DFT results

When the reaction O-TaCl4* + H2O → O-TaCl3(OH)* + HCl (co-reactant's ligand exchange; following O-H* + TaCl5 → O-TaCl4* + HCl; the grafted Ta is bonded to one O and one OH of the surface) on α-cristobalite SiO2(101) with 4.9 single silanols per nm² (1.63 nm² cell) is calculated with r2SCAN+rVV10, the Bader atomic charge Q(Ta) of the reacting atom in the transition-state structure is 2.79 e and the Bader atomic charge Q(Cl) of the reacting atom in the transition-state structure is -0.47 e. We ran r2SCAN+rVV10 on the reaction MoCl5 → MoCl4* + Cl* at a full inhibitor layer of acetic acid (bound by AcOH + OH* → C2H3O2* + H2O; 3.9 per nm²), less one molecule per cell, on OH-terminated amorphous Ta2O5 (4.7 OH nm⁻²) (1.27 nm² supercell) (remark: one patch of a glass that a learned potential made; the slab has a lower form) and found that its Bader atomic charge of the Ta atom taking part in the reaction, at the transition state is 2.99 e, its Bader atomic charge of the O atom taking part in the reaction, at the transition state is -1.25 e, its Bader atomic charge of the Mo atom taking part in the reaction, at the transition state is 2.10 e and its Bader atomic charge of the Cl atom taking part in the reaction, at the transition state is -0.52 e. When the reaction TaCl5 → TaCl4* + Cl* at a full inhibitor layer of butanethiol (bound by BuSH → C4H9* + S* + ½ H2; 2.7 per nm²), less one molecule per cell, on clean tungsten (110) surface (1.48 nm² supercell) is calculated with r2SCAN+rVV10 (remark: an unconfirmed saddle; the inhibitors move aside, over an unknown barrier), the Bader atomic charge of the Ta atom taking part in the reaction, at the transition state is 1.55 e and the Bader atomic charge of the Cl atom taking part in the reaction, at the transition state is -0.61 e. When the reaction O-H* + Ta(NMe2)5 → O-Ta(NMe2)4* + HNMe2 (first ligand exchange) on amorphous HfO2 with a surface OH concentration of 6.7 per nm² (1.19 nm² surface cell) is calculated with r2SCAN+rVV10 (remark: one patch of a glass that a learned potential made), the Bader atomic charge Q(Ta) of the reacting atom in the transition-state structure is 2.74 e and the Bader atomic charge Q(N) of the reacting atom in the transition-state structure is -1.19 e. We ran r2SCAN+rVV10 on the reaction Ta(NMe2)5 → Ta(NMe2)4* + NMe2* (Ta(NMe2)5 = pentakis(dimethylamido)tantalum) at a full inhibitor layer of (dimethylamino)trimethylsilane (bound by SiMe3(NMe2) → SiC5H14N* + ½ H2; 1.9 per nm²), less one molecule per cell, on clean ruthenium (0001) surface (1.57 nm² supercell) (remark: an unconfirmed saddle) and found that its Bader atomic charge of the Ta atom taking part in the reaction, at the transition state is 2.35 e and its Bader atomic charge of the N atom taking part in the reaction, at the transition state is -1.11 e.